{"formula": "monoclinic Rh-Ni-Cu compound Rh2NiCu", "sg": "Cm, no. 8", "xc": "LDA", "density of states N(E) averaged over approximately E_F ± 0.2 eV [states/eV per atom]": 1.459, "mean Fermi speed [10⁵ m/s]": 2.049}
{"formula": "rhombohedral CdNiS2 (cadmium nickel sulfide)", "sg": "R3m, no. 160", "xc": "r2SCAN", "density of states N(E) averaged over approximately E_F ± 0.2 eV [states/eV per atom]": 0.425, "mean Fermi speed [10⁵ m/s]": 3.217, "spin polarization near the Fermi level [%]": -43.20, "maximum site-projected spin moment [μB]": 1.262}
{"formula": "BaPd2SbBi", "sg": "Pmm2", "case": "-1.2% biaxial strain in the (001) plane", "xc": "WC", "density of states N(E) averaged over approximately E_F ± 0.2 eV [states/eV per atom]": 0.546}
{"formula": "monoclinic TiTa2NbC4 (titanium tantalum niobium carbide)", "sg": "P2/m, no. 10", "case": "ε_[010] = +1.6%, uniaxial", "xc": "LDA", "density of states N(E) averaged over approximately E_F ± 0.2 eV [states/eV per atom]": 0.338}
{"formula": "rhombohedral Hg4Sb (mercury antimonide)", "sg": "R-3m, no. 166", "case": "external pressure of 4.5 GPa", "xc": "LAK", "density of states N(E) averaged over approximately E_F ± 0.2 eV [states/eV per atom]": 0.358}
{"formula": "TiSi2-type titanium digermanide", "case": "+3.6% [010]/[001] shear strain", "xc": "r2SCAN", "density of states N(E) averaged over approximately E_F ± 0.2 eV [states/eV per atom]": 0.328}
{"formula": "hcp nickel", "sg": "P63/mmc, no. 194", "xc": "r2SCAN", "density of states N(E) averaged over approximately E_F ± 0.2 eV [states/eV per atom]": 1.544, "spin polarization near the Fermi level [%]": -81.34, "maximum site-projected spin moment [μB]": 0.840, "experiment": "Ni (fcc, Fm-3m): ordered moment 0.6 μB (for Ni, 0 K, neutron diffraction)"}
{"formula": "cubic Li-Au compound Li3Au", "sg": "Fm-3m, no. 225", "xc": "PBE+SOC", "density of states N(E) averaged over approximately E_F ± 0.2 eV [states/eV per atom]": 0.298, "mean Fermi speed [10⁵ m/s]": 7.294}